Calculated properties

K0.5Na0.5SbO3/PbHfO3 on KNbO3(001) was studied in a dielectric-dependent hybrid with spin–orbit coupling (remark: this method failed a lab check: barrier for electrons), where its electron barrier from the first layer into the second equals 2.38 eV. Fm-3m BaF2(110) on C2/m BaBiO3(111) was studied in r²SCAN+rVV10 with HSE06 band edges, where its valence offset (film less substrate) equals -4.91 eV and its conduction offset (film less substrate) equals 3.33 eV. Within HSE06 with r²SCAN's spin-orbit shift, 1L-tin monoxide/1L-WSi₂N₄ is found to have a theoretical lower sheet's gap of 2.73 eV and a theoretical upper sheet's gap of 3.96 eV. Within r²SCAN+rVV10, the cubic titanium nitride (100)/tetragonal dysprosium oxytelluride (101) interface is found to have a shortest distance across of 2.14 Å and an interface dipole of 0.803 eV. Within r²SCAN+rVV10 with HSE06 band edges, monolayer BiOCl on Zr(0001) (remark: the sheet didn't stay whole; this method failed a lab check: a barrier's change between two contacts, against spectra) is found to have an electron barrier of 2.90 eV and a hole barrier of 0.640 eV. the tetragonal magnesium fluoride (100)/rhombohedral strontium nitride iodide (101̄4) interface was studied in r²SCAN+rVV10, where its work of separation equals 0.652 J/m², its shortest distance across equals 2.12 Å and its interface dipole equals 1.47 eV. Within r²SCAN+rVV10, the body-centered tetragonal indium (101)/α2-Ti₃Al (0001) interface is found to have a work of separation of 2.46 J/m², a shortest distance across of 2.65 Å and a contact potential of -0.398 eV. P213 CoSi(100) on P42/mnm SnO2(100) was studied in r²SCAN+rVV10 (remark: this method failed a lab check: work of separation), where its work of separation equals 1.80 J/m². Pm-3m PrHg(110) on Fm-3m Cu(110), fit 4 was studied in r²SCAN+rVV10, where its work of separation equals 2.44 J/m², its shortest distance across equals 2.59 Å and its contact potential equals -1.11 eV. Within DFT (r2SCAN), Ba2HfO4 (I4/mmm) is found to have a density of 7.34 g/cm³, an energy above competing phases of -10 meV/atom and a cohesive energy of 6.54 eV/atom. Within r²SCAN+rVV10 with HSE06 band edges, 1L-magnesium thioaluminate/1L-molybdenum disulfide (remark: this method failed a lab check: barrier for holes) is found to have a hole barrier from the lower sheet into the upper of -0.271 eV. orthorhombic lead zirconate (011) on top of orthorhombic barium germanate (001) was studied in r²SCAN+rVV10 with HSE06 band edges, where its valence offset (film less substrate) equals 1.10 eV and its conduction offset (film less substrate) equals -0.874 eV. Within DFT (r2SCAN), CaCu₆Ge₂ (Cmcm) is found to have a net magnetic moment of 0.00 μB per atom. Within r²SCAN+rVV10, the cubic PtAl (110)/rhombohedral Ba₂BiSbO₆ (112̄0) interface is found to have a shortest distance across of 1.72 Å and an interface dipole of 0.725 eV. the cubic iridium (111)/rutile ruthenium dioxide (101) interface was studied in r²SCAN+rVV10, where its work of separation equals 2.57 J/m², its shortest distance across equals 1.98 Å and its contact potential equals 0.295 eV. Within r²SCAN+rVV10, the tetragonal NbPd₃ (112)/fcc palladium (111) interface, fit 2 is found to have a work of separation of 4.51 J/m², a shortest distance across of 2.62 Å and a contact potential of -0.392 eV. F-43m GaP(100) on P42/nmc ZrO2(001), fit 2 was studied in r²SCAN+rVV10, where its work of separation equals 0.561 J/m², its shortest distance across equals 1.94 Å and its interface dipole equals 0.583 eV. Within DFT (r2SCAN), Y₄In₂O (I4/mmm) is found to have a net magnetic moment of 0.00 μB per atom. Within r²SCAN+rVV10 with HSE06 band edges, cubic sodium bromide (100) on top of chalcopyrite zinc tin antimonide (100) is found to have a valence offset (film less substrate) of -2.37 eV and a conduction offset (film less substrate) of 2.61 eV. P-3m1 Pr2O3(01-11) on P21/c TaON(100) was studied in r²SCAN+rVV10, where its work of separation equals 1.91 J/m², its shortest distance across equals 1.85 Å and its interface dipole equals -1.89 eV. the cubic ruthenium aluminide (110)/γ-Sr₂GeSe₄ (010) interface was studied in r²SCAN+rVV10 (remark: this method failed a lab check: work of separation), where its work of separation equals 1.43 J/m². I41/amd Sn(110) on P4/mmm MnPd(001), fit 2 was studied in r²SCAN+rVV10, where its shortest distance across equals 2.78 Å. the cubic MgAu (100)/tetragonal tribarium silicate (001) interface was studied in r²SCAN+rVV10 (remark: this method failed a lab check: work of separation), where its work of separation equals 0.938 J/m². Within HSE06 with r²SCAN's spin-orbit shift, 1L-ZrSeS/1L-Mo₀.₇₅W₀.₂₅Te₂ (remark: unreliable, as it has next to no gap) is found to have a theoretical lower sheet's gap of 1.33 eV and a theoretical upper sheet's gap of 1.38 eV. cubic potassium chloride (100) on top of cubic germanium telluride (100) was studied in r²SCAN+rVV10 with HSE06 band edges, where its valence offset (film less substrate) equals -3.40 eV and its conduction offset (film less substrate) equals 2.92 eV. Within r²SCAN+rVV10 with HSE06 band edges, the hexagonal tungsten carbide (101̄0)/tetragonal AlGaAs₂ (001) [zincblende (100)] interface (remark: this method failed a lab check: a barrier's change between two metals on one substrate) is found to have an electron barrier of 0.735 eV and a hole barrier of 1.01 eV. the junction between K₀.₅Na₀.₅NbO₃ and La₀.₅Y₀.₅ScO₃ (substrate: LaScO₃(001)) was studied in a dielectric-dependent hybrid with spin–orbit coupling (remark: this method failed a lab check: barrier for electrons), where its electron barrier from the first layer into the second equals 3.05 eV. Within r²SCAN+rVV10, the CsCl-type NdZn (110)/antiperovskite Sr₃BiN (110) interface is found to have a shortest distance across of 2.29 Å and an interface dipole of 2.22 eV. the junction between ZnCdSe (Zn content 18.75%) and Zn₀.₃₇₅Cd₀.₂₅Mg₀.₃₇₅Se (substrate: InP(001)) was studied in HSE06 with spin–orbit coupling, where its electron barrier from the first layer into the second equals 0.587 eV, its hole barrier from the first layer into the second equals 0.332 eV, its theoretical first layer's gap equals 1.46 eV and its theoretical second layer's gap equals 2.38 eV. Within r²SCAN+rVV10, the niobium (110)/hafnium oxide (101) (tetragonal zirconia structure) interface is found to have a spacing of 1.38 Å. trigonal SrMg₂Bi₂ (101̄1) on top of orthorhombic BaAu₂P₄ (111) was studied in r²SCAN+rVV10 with HSE06 band edges, where its valence offset (film less substrate) equals 0.554 eV and its conduction offset (film less substrate) equals 0.352 eV. the scheelite-type CaZnF₄ (001)/cubic magnesium sulfide (100) interface was studied in r²SCAN+rVV10, where its work of separation equals 1.34 J/m², its shortest distance across equals 1.94 Å and its interface dipole equals 1.11 eV.